Formula & Space group & Theory & Calculated least direct gap [eV] \\
\hline
Na2PdBr5 & P-1 & HSE06 & 1.01 \\
Li3Ni2Sc3O8 & F222 & r2SCAN+U & 3.88 \\